Simulation summary

Within r²SCAN, Ti$_{2}$TaVN$_{6}$ (space group No. 99) is found to have a ΔH$_{f}$ of -1.07 eV/atom.
FeBeSi (space group No. 62) was studied in r²SCAN, where its ΔH$_{f}$ equals -0.24 eV/atom.
Within r²SCAN+U, CoRuBO$_{5}$ (space group No. 129) is found to have a ΔH$_{f}$ of -1.50 eV/atom.
CuIn3Te5 (space group P21) was studied in r²SCAN+rVV10, where its ΔH$_{f}$ equals -0.38 eV/atom.
Nb$_{2}$MoZn$_{6}$ (space group No. 164) was studied in r²SCAN, where its ΔH$_{f}$ equals -0.18 eV/atom.
Within r²SCAN, LaGaWO$_{6}$ (space group No. 146) is found to have a ΔH$_{f}$ of -2.64 eV/atom.
Tl$_{4}$In$_{2}$Se$_{5}$ (space group No. 33) was studied in HSE06+D3, where its ΔH$_{f}$ equals -0.51 eV/atom.
Within r²SCAN+rVV10, copper(I) sulfide (Cu$_{2}$S) (space group No. 178) (non-spin-polarized) is found to have a ΔH$_{f}$ of -0.15 eV/atom. Experiment gives Cu2S (chalcocite, P21/c) a formation enthalpy of -80 kJ/mol (298 K).
InNb$_{3}$O$_{6}$ (space group No. 14) was studied in r²SCAN, where its ΔH$_{f}$ equals -2.47 eV/atom.
Within r²SCAN, CaMn3Ge (space group Pm) is found to have a ΔH$_{f}$ of -0.01 eV/atom.
Sn$_{2}$SiO$_{4}$ (space group No. 5) was studied in r²SCAN+rVV10, where its ΔH$_{f}$ equals -2.03 eV/atom.
CuZnCoFeS$_{4}$ (space group No. 82) was studied in r²SCAN+rVV10, where its ΔH$_{f}$ equals -0.61 eV/atom.
Within r²SCAN+rVV10, KAl$_{2}$SbO$_{6}$ (space group No. 12) is found to have a ΔH$_{f}$ of -2.58 eV/atom.
Within r²SCAN, Hf$_{2}$ZrN$_{4}$ (space group No. 12) is found to have a ΔH$_{f}$ of -1.84 eV/atom.
FeNbO$_{2}$F$_{4}$ (space group No. 14) was studied in r²SCAN+U+rVV10, where its ΔH$_{f}$ equals -2.87 eV/atom.
Within r²SCAN, Ca$_{2}$CuZnGeAs (space group No. 187) is found to have a ΔH$_{f}$ of -0.78 eV/atom.
MgMn2Rh2P4 (space group Cmcm) was studied in r²SCAN+rVV10, where its ΔH$_{f}$ equals -0.63 eV/atom.
Within r²SCAN, HfMnZn2 (space group P-3m1) is found to have a ΔH$_{f}$ of -0.21 eV/atom.
CoSn2O6 (space group P-1) was studied in r²SCAN+U+rVV10, where its ΔH$_{f}$ equals -1.58 eV/atom.
Within r²SCAN+rVV10, Al$_{2}$HfTe$_{5}$ (space group No. 187) is found to have a ΔH$_{f}$ of -0.52 eV/atom.
Within r²SCAN+rVV10, AlHTe (space group Immm) is found to have a ΔH$_{f}$ of -0.16 eV/atom.
Zn$_{5}$Cr$_{2}$N$_{7}$ (space group No. 9) was studied in r²SCAN, where its ΔH$_{f}$ equals -0.26 eV/atom.
Sb$_{3}$S$_{4}$ (space group No. 12) was studied in r²SCAN+rVV10, where its ΔH$_{f}$ equals -0.22 eV/atom.
Within r²SCAN, Ca$_{2}$Pd$_{3}$Ge (space group No. 166) is found to have a ΔH$_{f}$ of -0.81 eV/atom.
Within HSE06, Al$_{4}$GeO$_{8}$ (space group No. 12) is found to have a ΔH$_{f}$ of -2.81 eV/atom.
Within r²SCAN, SrCoMoN3 (space group P-1) is found to have a ΔH$_{f}$ of -0.58 eV/atom.
LiBe$_{4}$N$_{3}$ (space group No. 4) was studied in r²SCAN, where its ΔH$_{f}$ equals -1.13 eV/atom.
Within r²SCAN+rVV10, ScZr$_{3}$N$_{5}$ (space group No. 2) is found to have a ΔH$_{f}$ of -1.94 eV/atom.
Within r²SCAN+U, TiGeMoO6 (space group Pmn21) is found to have a ΔH$_{f}$ of -2.39 eV/atom.
CoGaGe$_{2}$ (space group No. 164) was studied in r²SCAN, where its ΔH$_{f}$ equals -0.04 eV/atom.
Within r²SCAN+rVV10, CuInO(AsO$_{4}$) (space group No. 2) is found to have a ΔH$_{f}$ of -1.40 eV/atom.
ZrMoO$_{5}$ (space group No. 14) was studied in r²SCAN+rVV10, where its ΔH$_{f}$ equals -2.78 eV/atom.